Calculated properties

SevenNet-0 (machine-learned potential) gives Mg<sub>2</sub>PtAl (P6<sub>3</sub>/mmc) (remark: without LO-TO splitting) a highest zone-center phonon frequency of 297 cm-1.
GGA-PBEsol gives Ba<sub>2</sub>RuInO<sub>6</sub> (Fm-3m) (remark: not the ground state) a bulk modulus of 154 GPa.